{"formula": "orthorhombic Nb₅Ga₁₃", "sg": "Cmmm", "xc": "r²SCAN+SOC", "remark": "The undoped crystal's own electrons and holes change the coefficient by 10 μV/K or more up to 10²¹ per cm³ at 300 K, up to 10²¹ at 600 K and up to 10²¹ at 900 K, and the second set's often at heavier doping and lower temperature too. Those values hang on the overlap, and on giving electrons and holes the same relaxation time. HSE06 gives these bands no gap", "ratio of electrical conductivity to relaxation time at 300 K without doping [×10¹⁸ per Ω m s]": 160, "ratio of electrical conductivity to relaxation time at 600 K without doping [×10¹⁸ per Ω m s]": 160, "ratio of electrical conductivity to relaxation time at 900 K without doping [×10¹⁸ per Ω m s]": 150}
{"formula": "tetragonal Al₂CTe", "sg": "I4̄2d", "xc": "r²SCAN+SOC", "remark": "The undoped crystal's own electrons and holes change the coefficient by 10 μV/K or more up to 10¹⁸ per cm³ at 900 K, and the second set's often at heavier doping and lower temperature too. Those values hang on the gap, and on giving electrons and holes the same relaxation time. r2SCAN usually makes a gap too narrow. HSE06 gives these bands a gap of 1.26 eV", "intrinsic σ/τ along the a axis at 600 K [×10¹⁸ per Ω m s]": 0.00047, "intrinsic σ/τ along the a axis at 900 K [×10¹⁸ per Ω m s]": 0.022, "relaxation-time-normalized electrical conductivity of the undoped crystal parallel to the c axis at 600 K [×10¹⁸ per Ω m s]": 0.00029, "relaxation-time-normalized electrical conductivity of the undoped crystal parallel to the c axis at 900 K [×10¹⁸ per Ω m s]": 0.014}
{"formula": "orthorhombic HfPtGe", "sg": "Pnma", "xc": "r²SCAN+SOC", "remark": "The undoped crystal's own electrons and holes change the coefficient by 10 μV/K or more up to 10²⁰ per cm³ at 300 K, up to 10²¹ at 600 K and up to 10²¹ at 900 K, and the second set's often at heavier doping and lower temperature too. Those values, of which some even have their sign reversed, hang on the overlap, and on giving electrons and holes the same relaxation time. HSE06 gives these bands no gap", "ratio of electrical conductivity to relaxation time at 300 K without doping [×10¹⁸ per Ω m s]": 13, "ratio of electrical conductivity to relaxation time at 600 K without doping [×10¹⁸ per Ω m s]": 18, "ratio of electrical conductivity to relaxation time at 900 K without doping [×10¹⁸ per Ω m s]": 24}
{"formula": "tetragonal In₂GeS", "sg": "I4̄2d", "xc": "r²SCAN+SOC", "remark": "The undoped crystal's own electrons and holes change the coefficient by 10 μV/K or more up to 10¹⁹ per cm³ at 600 K and up to 10²⁰ at 900 K, and the second set's often at heavier doping and lower temperature too. Those values, of which some even have their sign reversed, hang on the gap, and on giving electrons and holes the same relaxation time. r2SCAN usually makes a gap too narrow. HSE06 gives these bands a gap of 0.70 eV", "ratio of electrical conductivity to relaxation time at 300 K without doping [×10¹⁸ per Ω m s]": 0.0013, "ratio of electrical conductivity to relaxation time at 600 K without doping [×10¹⁸ per Ω m s]": 0.17, "ratio of electrical conductivity to relaxation time at 900 K without doping [×10¹⁸ per Ω m s]": 0.90}
{"formula": "orthorhombic LuIrSi", "sg": "Pnma", "xc": "HSE06+SOC", "ratio of electrical conductivity to relaxation time at 300 K without doping [×10¹⁸ per Ω m s]": 71, "ratio of electrical conductivity to relaxation time at 600 K without doping [×10¹⁸ per Ω m s]": 73, "ratio of electrical conductivity to relaxation time at 900 K without doping [×10¹⁸ per Ω m s]": 76}
{"formula": "rhombohedral AgRhS₂", "sg": "R3̄m", "xc": "HSE06+SOC", "intrinsic σ/τ along the a axis at 900 K [×10¹⁸ per Ω m s]": 0.0011, "relaxation-time-normalized electrical conductivity of the undoped crystal parallel to the c axis at 900 K [×10¹⁸ per Ω m s]": 0.0013}
{"formula": "trigonal BaGaSnH", "sg": "P3m1", "xc": "HSE06+SOC", "intrinsic σ/τ along the a axis at 600 K [×10¹⁸ per Ω m s]": 0.0055, "intrinsic σ/τ along the a axis at 900 K [×10¹⁸ per Ω m s]": 0.11, "relaxation-time-normalized electrical conductivity of the undoped crystal parallel to the c axis at 600 K [×10¹⁸ per Ω m s]": 0.00088, "relaxation-time-normalized electrical conductivity of the undoped crystal parallel to the c axis at 900 K [×10¹⁸ per Ω m s]": 0.021}
{"formula": "tetragonal Ag₂BeSnS₄", "sg": "I4̄2m", "xc": "r²SCAN+SOC", "remark": "The undoped crystal's own electrons and holes change the coefficient by 10 μV/K or more up to 10¹⁹ per cm³ at 900 K, and the second set's often at heavier doping and lower temperature too. Those values, of which some even have their sign reversed, hang on the gap, and on giving electrons and holes the same relaxation time. r2SCAN usually makes a gap too narrow. HSE06 gives these bands a gap of 1.45 eV", "intrinsic σ/τ along the a axis at 600 K [×10¹⁸ per Ω m s]": 0.0039, "intrinsic σ/τ along the a axis at 900 K [×10¹⁸ per Ω m s]": 0.093, "relaxation-time-normalized electrical conductivity of the undoped crystal parallel to the c axis at 600 K [×10¹⁸ per Ω m s]": 0.0021, "relaxation-time-normalized electrical conductivity of the undoped crystal parallel to the c axis at 900 K [×10¹⁸ per Ω m s]": 0.047}
{"formula": "Sr2HfS4", "sg": "Pbam", "xc": "r²SCAN+SOC", "intrinsic σ/τ along the a axis at 900 K [×10¹⁸ per Ω m s]": 3e-05, "relaxation-time-normalized electrical conductivity of the undoped crystal parallel to the b axis at 900 K [×10¹⁸ per Ω m s]": 4.5e-05, "relaxation-time-normalized electrical conductivity of the undoped crystal parallel to the c axis at 900 K [×10¹⁸ per Ω m s]": 0.00015}
{"formula": "monoclinic Ba₃SrN₂F₂", "sg": "Cm", "xc": "r²SCAN+SOC", "remark": "The undoped crystal's own electrons and holes change the coefficient by 10 μV/K or more up to 10¹⁸ per cm³ at 900 K, and the second set's often at heavier doping and lower temperature too. Those values hang on the gap, and on giving electrons and holes the same relaxation time. r2SCAN usually makes a gap too narrow. HSE06 gives these bands a gap of 2.14 eV; The holes are so heavy that they may hop rather than move in bands, which the calculation assumes", "ratio of electrical conductivity to relaxation time at 900 K without doping [×10¹⁸ per Ω m s]": 0.0043}
{"formula": "tetragonal Sr₅Sb₃F", "sg": "I4/mcm", "xc": "r²SCAN+SOC", "remark": "The undoped crystal's own electrons and holes change the coefficient by 10 μV/K or more up to 10¹⁸ per cm³ at 900 K, and the second set's often at heavier doping and lower temperature too. Those values hang on the gap, and on giving electrons and holes the same relaxation time. r2SCAN usually makes a gap too narrow. HSE06 gives these bands a gap of 0.99 eV", "intrinsic σ/τ along the a axis at 600 K [×10¹⁸ per Ω m s]": 0.0023, "intrinsic σ/τ along the a axis at 900 K [×10¹⁸ per Ω m s]": 0.059, "relaxation-time-normalized electrical conductivity of the undoped crystal parallel to the c axis at 600 K [×10¹⁸ per Ω m s]": 0.00089, "relaxation-time-normalized electrical conductivity of the undoped crystal parallel to the c axis at 900 K [×10¹⁸ per Ω m s]": 0.022}
{"formula": "monoclinic AuSiAs", "sg": "C2", "xc": "r²SCAN+SOC", "remark": "The undoped crystal's own electrons and holes change the coefficient by 10 μV/K or more up to 10¹⁸ per cm³ at 600 K and up to 10¹⁹ at 900 K, and the second set's often at heavier doping and lower temperature too. Those values hang on the gap, and on giving electrons and holes the same relaxation time. r2SCAN usually makes a gap too narrow. HSE06 gives these bands a gap of 0.78 eV", "ratio of electrical conductivity to relaxation time at 300 K without doping [×10¹⁸ per Ω m s]": 3.2e-05, "ratio of electrical conductivity to relaxation time at 600 K without doping [×10¹⁸ per Ω m s]": 0.038, "ratio of electrical conductivity to relaxation time at 900 K without doping [×10¹⁸ per Ω m s]": 0.54}
{"formula": "orthorhombic HfS₃", "sg": "Cmcm", "xc": "r²SCAN+SOC", "remark": "The undoped crystal's own electrons and holes change the coefficient by 10 μV/K or more up to 10¹⁸ per cm³ at 900 K, and the second set's often at heavier doping and lower temperature too. Those values hang on the gap, and on giving electrons and holes the same relaxation time. r2SCAN usually makes a gap too narrow. HSE06 gives these bands a gap of 1.79 eV", "ratio of electrical conductivity to relaxation time at 600 K without doping [×10¹⁸ per Ω m s]": 3.3e-05, "ratio of electrical conductivity to relaxation time at 900 K without doping [×10¹⁸ per Ω m s]": 0.0039}
{"formula": "Ag2InGaO4", "sg": "P-3m1", "xc": "r²SCAN+SOC", "remark": "The undoped crystal's own electrons and holes change the coefficient by 10 μV/K or more up to 10¹⁸ per cm³ at 600 K and up to 10¹⁹ at 900 K, and the second set's often at heavier doping and lower temperature too. Those values, of which some even have their sign reversed, hang on the gap, and on giving electrons and holes the same relaxation time. r2SCAN usually makes a gap too narrow. HSE06 gives these bands a gap of 1.74 eV", "intrinsic σ/τ along the a axis at 600 K [×10¹⁸ per Ω m s]": 0.0041, "intrinsic σ/τ along the a axis at 900 K [×10¹⁸ per Ω m s]": 0.10, "relaxation-time-normalized electrical conductivity of the undoped crystal parallel to the c axis at 600 K [×10¹⁸ per Ω m s]": 0.0056, "relaxation-time-normalized electrical conductivity of the undoped crystal parallel to the c axis at 900 K [×10¹⁸ per Ω m s]": 0.14}
{"formula": "tetragonal ZrGeTe", "sg": "P4/nmm", "xc": "r²SCAN+SOC", "remark": "The undoped crystal's own electrons and holes change the coefficient by 10 μV/K or more up to 10²¹ per cm³ at 300 K, up to 10²¹ at 600 K and up to 10²¹ at 900 K, and the second set's often at heavier doping and lower temperature too. Those values, of which some even have their sign reversed, hang on the overlap, and on giving electrons and holes the same relaxation time. r2SCAN can close a real gap. HSE06 gives these bands no gap", "ratio of electrical conductivity to relaxation time at 300 K without doping [×10¹⁸ per Ω m s]": 230, "ratio of electrical conductivity to relaxation time at 600 K without doping [×10¹⁸ per Ω m s]": 220, "ratio of electrical conductivity to relaxation time at 900 K without doping [×10¹⁸ per Ω m s]": 220}
{"formula": "tetragonal SrZnBi₂", "sg": "I4/mmm", "xc": "r²SCAN+SOC", "remark": "The undoped crystal's own electrons and holes change the coefficient by 10 μV/K or more up to 10²⁰ per cm³ at 300 K, up to 10²¹ at 600 K and up to 10²¹ at 900 K, and the second set's often at heavier doping and lower temperature too. Those values, of which some even have their sign reversed, hang on the overlap, and on giving electrons and holes the same relaxation time. r2SCAN can close a real gap. HSE06 gives these bands no gap", "intrinsic σ/τ along the a axis at 300 K [×10¹⁸ per Ω m s]": 98, "intrinsic σ/τ along the a axis at 600 K [×10¹⁸ per Ω m s]": 150, "intrinsic σ/τ along the a axis at 900 K [×10¹⁸ per Ω m s]": 200, "relaxation-time-normalized electrical conductivity of the undoped crystal parallel to the c axis at 300 K [×10¹⁸ per Ω m s]": 6.3, "relaxation-time-normalized electrical conductivity of the undoped crystal parallel to the c axis at 600 K [×10¹⁸ per Ω m s]": 8.4, "relaxation-time-normalized electrical conductivity of the undoped crystal parallel to the c axis at 900 K [×10¹⁸ per Ω m s]": 9.7}